First-principles data

## CrAl in Pm-3m, #221
GW (G0W0@PBEsol) results
remark: not the ground state
calculated VBM–CBM gap: 0.00 eV

## InScCu2O2Te2 in P4mm, #99
PBEsol results
atomic volume: 17.3 Å^3/atom

## CsVN2 in Fd-3m, #227
PBEsol results
remark: without LO-TO splitting
highest Γ-point phonon frequency: 1036 cm^-1

## Au2InAlS2Se2 in C2, #5
PET-OMat-S (machine-learned potential) results
remark: without LO-TO splitting
highest Γ-point phonon frequency: 448 cm^-1

## Mo4S5Se3 in Pm
r²SCAN+rVV10 results
E_f: -0.81 eV/atom

## BaLaS2 in C2/m, #12
r²SCAN results
lattice constant a: 7.434 angstrom
lattice parameter b: 4.296 angstrom
unit-cell edge length c: 7.609 angstrom
D_calc: 4.921 g/cc
average nearest-neighbor distance: 3.014 angstrom
mean separation ⟨d⟩ between sulfur and its 6 closest neighbors: 3.066 angstrom

## In4AsPSb2 in I-4, -1% uniaxial strain along [001]
r²SCAN+D3(BJ)-ATM results
calculated VBM–CBM gap: 0.25 eV

## LaY2NC2 in P-3m1, +2% biaxial strain in the (0001) plane, other dimensions held
HSE06 results
remark: without LO-TO splitting
highest Γ-point phonon frequency: 459 cm^-1

## LiCa2AgBr6 in R3, #146, under uniaxial strain of +4.5% in the [1-100] direction
HSE06 results
calculated VBM–CBM gap: 4.50 eV

## NiCu2 in I4/mmm, #139
MEAM (force field) results
atomic volume: 11.5 Å^3/atom

## RbNa2Sc3Se6 in Cm
HSE06 results
calculated VBM–CBM gap: 2.34 eV

## Mg6Ga3Si2Ge in C2, #5
PBEsol results
atomic volume: 19.2 Å^3/atom